{"compound": "BeCO3", "space_group": "P-6", "method": "HSE06 hybrid DFT", "calculated least direct gap [eV]": 7.09, "density [g/cm³]": 1.31}
{"compound": "LiCuGe", "space_group": "P-6m2", "system": "nonmagnetic calculation", "method": "r2SCAN meta-GGA", "formation energy [eV/atom]": -0.19}
{"compound": "Li2Mn3Fe2O10", "space_group": "Cm", "method": "r2SCAN+U", "formation energy [eV/atom]": -1.85}
{"compound": "TaIrB2", "space_group": "Pnma", "method": "GGA-PBE", "shear modulus [GPa]": 149.8, "Young's modulus [GPa]": 384}